Simulation summary

With revPBE, we obtain for a neutral Cd interstitial in Cd2SSe [P3m1] (36-atom cell, from the pure elements) (remark: doubtful: it includes the strain energy of another functional's geometry) a formation energy E_f of 2.5 eV. With PET-OMat-S (machine-learned potential), we obtain for a neutral Ni-on-Ti antisite in BeTiNi2 [P4/mmm] (32-atom cell, from the pure elements) a formation energy E_f of -0.2 eV. With GGA-PBE, we obtain for a neutral interstitial H atom (H_{i}) in A-type Y2O3 (30-atom cell, O-rich) (remark: doubtful: it includes the strain energy of another functional's geometry) a formation energy E_f of 2.9 eV. Calculations on a neutral Si vacancy defect (Vac_{Si}) (site 7 of 8) in ordered Si0.5Ge0.5 [P21, monoclinic] (32-atom cell, Ge-rich) with GGA-PBE (remark: doubtful) yield a formation energy E_f of 2.6 eV. With SevenNet-l3i5 (machine-learned potential), we obtain for a neutral Se vacancy defect (Vac_{Se}) (next to 3 Nb) in niobium molybdenum selenide NbMoSe4 [P-6m2, hexagonal] (24-atom cell, from the pure elements) (remark: doubtful: it includes the strain energy of another functional's geometry) a formation energy E_f of 1.8 eV. Calculations on a neutral Ge vacancy defect (Vac_{Ge}) in ordered TiSi0.75Ge0.25 [Fmmm, orthorhombic] (32-atom cell, from the pure elements) with PET-OMat-S (machine-learned potential) yield a formation energy E_f of 1.8 eV. With SCAN, we obtain for a neutral Re vacancy defect (Vac_{Re}) (site 2 of 2) in tungsten rhenium boride WRe3B8 [Cm, monoclinic] (24-atom cell, from the pure elements) (remark: doubtful: it includes the strain energy of another functional's geometry) a formation energy E_f of 5.6 eV. Calculations on a neutral Mo-on-S antisite (Mo_{S}) (site 3 of 4) in ordered W0.75Mo0.25S2 [Pmm2, orthorhombic] (24-atom cell, from the pure elements) with rev-vdW-DF2 yield a formation energy E_f of 5.3 eV. Calculations on neutral interstitial Re (Re_{i}) in Re [P63/mmc, hexagonal] (36-atom cell, from the pure elements) with DFT-LDA (remark: doubtful: it includes the strain energy of another functional's geometry) yield a formation energy E_f of 6.8 eV. With GGA-PBEsol, we obtain for a neutral Cr vacancy (4-fold site) in LiCr3O8 [Pnnm] (48-atom cell, from the pure elements) (remark: not the ground state) a formation energy E_f of 7.4 eV. With BLYP, we obtain for a neutral Mo vacancy defect (Vac_{Mo}) in tantalum molybdenum nitride TaMoN2 [P-3m1, trigonal] (36-atom cell, from the pure elements) (remark: doubtful: it includes the strain energy of another functional's geometry) a formation energy E_f of -0.3 eV. With GGA-PBEsol, we obtain for a neutral O vacancy defect (Vac_{O}) (site 3 of 4) in ordered Zr0.5Ti0.5O2 [P21/m, monoclinic] (24-atom cell, from the pure elements) a formation energy E_f of 5.4 eV.